| Compound | System | Theory | Remark | avg. ⁶⁷Zn QCC magnitude (C_Q, all sites) [MHz] | Mean absolute ⁶⁷Zn quadrupolar coupling constant C_Q over the 21 sites coordinated by 4 O atoms [MHz] | Mean absolute ⁶⁷Zn quadrupolar coupling constant C_Q over the 3 sites coordinated by 5 O atoms [MHz] |
|---|---|---|---|---|---|---|
| amorphous Ga-Zn-O with Ga:Zn = 2:1 | 24 Zn atoms, defect-free, quenched sample 7 | DFT (r2SCAN) | such values missed their lab check; a learned potential made the glass | 25.5 | 26.4 | 19.4 |